First-principles data

compound, space group, theory, result
Sr3La4O9, Cc, r²SCAN, strongest infrared line 198 cm-1; strongest infrared line's intensity 2090 km/mol; total infrared intensity 13528 km/mol; highest polar longitudinal frequency 542 cm-1
YAlO2S, P4mm, r²SCAN, mean on site force constant (Y) 244 N/m; mean on site force constant (Al) 260 N/m; mean on site force constant (O) 229 N/m; mean on site force constant (S) 137 N/m